Simulation summary

r2SCAN+D3(BJ)-ATM predicts that a sheet of Li2TeCl6 (P-31m) (3 layers) has a CBM depth below vacuum of 4.39 eV.

DFT (PBEsol) gives the (100) surface of SrCu2SiS4 (I-42m) (15.3 Å film) a CBM depth below vacuum of 3.37 eV.

DFT (r2SCAN) predicts that CsClF6(11-20) (R-3m) (5.7-Å-thick slab) has a CBM depth below vacuum of 4.48 eV.

HSE06+D3 predicts that a 2D form of YAsS4 (P-1) (2-layer) has a CBM depth below vacuum of 4.60 eV.

DFT (LDA) gives TaAgRb2S4(010) (Fddd) (6.8-Å-thick slab) a CBM depth below vacuum of 2.35 eV.

DFT (PBEsol) predicts that BiAgSrSe3(010) (P21/m) (8.4-Å-thick slab) has a CBM depth below vacuum of 3.84 eV.

hybrid DFT (HSE06) gives a (11-20) surface slab of VCrRbCl6 (≈9-Å-thick layer) a CBM depth below vacuum of 5.18 eV.

MS0 gives the (110) surface of cesium hexachloroselenate(IV) (Fm-3m) (7.3-Å-thick slab) a CBM depth below vacuum of 3.54 eV.

DFT (PBEsol) predicts that NaKTeBr6(11-20) (P312) (14.7-Å-thick slab) has a CBM depth below vacuum of 4.76 eV.

HSEsol gives Ti2GeO6(110) (C2/c) (7.7-Å-thick slab) a CBM depth below vacuum of 3.93 eV.

DFT (PBEsol) gives lanthanum orthotantalate(101) (I41/a) (9.7-Å-thick slab) a CBM depth below vacuum of 1.16 eV.

WC predicts that the (100) surface of Cd2Zn3S3Se2 (Imm2) (7.9 Å film) has a CBM depth below vacuum of 3.78 eV.

rev-vdW-DF2 predicts that GaInNAs(010) (Cm) (3.7-Å-thick slab) has a CBM depth below vacuum of 3.90 eV.

rev-vdW-DF2 gives a 2D form of platinum disulphide (R-3m) (2-layer) a CBM depth below vacuum of 4.94 eV.

DFT (r2SCAN) gives Sb substituting for Te in a sheet of Li2TeI6 (1 in 7) a CBM depth below vacuum of 6.02 eV.

DFT (PBEsol) gives CoKRb2H6(110) (Fm-3m) (11.7-Å-thick slab) a CBM depth below vacuum of 1.50 eV.

HISS+SOC predicts that Li2NaSb(110) (Fm-3m) (16.7-Å-thick slab) has a CBM depth below vacuum of 2.56 eV.

DFT (PBEsol) gives a (010) film of CdGeN2 (about 14 Å thick (on the ordered crystal's own axes), with Mg for the outermost Cd) a CBM depth below vacuum of 4.43 eV.

BEEF-vdW predicts that Zr3Sr2O8(110) (C2/m) (16.9-Å-thick slab) has a CBM depth below vacuum of 2.23 eV.

rVV10 gives a sheet of YSiTe3 (P-31m) (2 layers) a CBM depth below vacuum of 4.85 eV.

hybrid DFT (HSE06) predicts that the (11-20) surface of cesium dibromoiodate(I) (R-3m) (12.8-Å-thick slab) has a CBM depth below vacuum of 3.64 eV.

DFT (PBEsol) gives the (001) surface of TlFeBr4 (Pnna) (5.1 Å film) (remark: not the ground state) a CBM depth below vacuum of 5.44 eV.

PBEsol+U predicts that a (001) surface slab of permanganate of potash (≈11-Å-thick layer) has a CBM depth below vacuum of 5.28 eV.

hybrid DFT (HSE06) predicts that VNa3Br6(100) (C2) (6.7-Å-thick slab) (remark: doubtful: this k-mesh is coarse for a metal) has a CBM depth below vacuum of 4.38 eV.

PBEsol+D3(BJ) predicts that a sheet of BiSbTe2Se has a CBM depth below vacuum of 4.70 eV.

DFT (r2SCAN) predicts that protactinium(IV) chloride(001) (I41/amd) (9.4-Å-thick slab) has a CBM depth below vacuum of 4.77 eV.

HISS+SOC gives the (100) surface of NaAlI4 (I-4) (14.3 Å film) a CBM depth below vacuum of 2.28 eV.

HLE17 predicts that the (100) surface of barium molybdate(VI) (P21/m) (13.8-Å-thick slab) has a CBM depth below vacuum of 3.51 eV.

hybrid DFT (HSE06) predicts that the (100) surface of potassium aurate(III) (Cmcm) (6.5-Å-thick slab) has a CBM depth below vacuum of 2.25 eV.

EV93 predicts that the (100) surface of RbCl3 (P-1) (16.5 Å film) has a CBM depth below vacuum of 4.18 eV.

DFT (r2SCAN) gives a (110) film of PbZrF6 (about 9 Å thick, with H for the outermost F) a CBM depth below vacuum of 2.91 eV.

DFT (r2SCAN) predicts that Al5NP3As(010) (Imm2) (5.7-Å-thick slab) has a CBM depth below vacuum of 5.10 eV.